Simulation summary

HfO2: monoclinic HfO2 with 1 C and 2 N added, and 2 O removed, structure 6177f2 / PBEsol / relative energy (starting structure = 0): -4.52 eV
LaTeCl (Pnma) / DFT (r2SCAN) / crystallographic density D_x: 5.82 g cm⁻³ / energy of cohesion: 4.82 eV per atom
CaBe2Ge2-type PrNi2As2 / DFT (r2SCAN) / enthalpy of formation: -0.89 eV per atom
monoclinic Cs3TeI (#11) / r2SCAN+rVV10 / mean atomic volume: 55.8 Å^3/atom
tetragonal ThRu2Si2 (#139), (001) facet, same orientation, cut at a different position / DFT (PBE) / electron work function: 2.49 eV
K4Ca(CN2)3 (Im-3m) / hybrid DFT (HSE06) / computed band gap: 4.89 eV
NdRhSi (P213) / DFT (r2SCAN) / crystallographic density D_x: 7.27 g cm⁻³ / energy relative to competing phases: 3 meV atom⁻¹ / electronic DOS g(E_F): 0.28 per eV per atom
orthorhombic PrRuSn (#62), (101) facet / RPBE / DFT (RPBE) adsorption energy for N*: -0.01 eV
NiGeSb (P21/c) / DFT (r2SCAN) / crystallographic density D_x: 7.78 g cm⁻³ / energy relative to competing phases: 49 meV atom⁻¹ / energy of cohesion: 3.83 eV per atom / electronic DOS g(E_F): 0.19 per eV per atom
tetragonal Pt5Si2 (#140), compare: mixture / RPBE / V_0 (RPBE): 15.29 Å^3/atom / ΔE_f (RPBE): -0.556 eV per atom
monoclinic NaInP2O7 (#14) / DFT (r2SCAN) / net spin moment: 0.00 μB/atom
hexagonal BaPdAg (#194) / DFT (r2SCAN) / crystallographic density D_x: 7.01 g cm⁻³ / energy relative to competing phases: 59 meV atom⁻¹ / energy of cohesion: 3.41 eV per atom / electronic DOS g(E_F): 0.34 per eV per atom
hexagonal InAlS3 (#169) / hybrid DFT (HSE06) / computed direct band gap: 3.55 eV / crystallographic density D_x: 3.29 g cm⁻³ / energy relative to competing phases: -16 meV atom⁻¹
beta-DyAl3, hydrogen in an interstitial position / DFT (r2SCAN) (remark: 4f moments left out) / single-atom hydrogen binding energy in the host: -0.41 eV / V(host + one H atom) − V(host): 3.5 Å^3 / total magnetic moment of the cell with one extra H atom relative to the pristine cell: 0.00 Bohr magnetons
BaAl4 (I4/mmm), (100) surface / DFT (r2SCAN) / surface energy σ: 0.83 J/m2
Ti5CuSb2 (I4/mcm) / DFT (r2SCAN) / enthalpy of formation: -0.44 eV per atom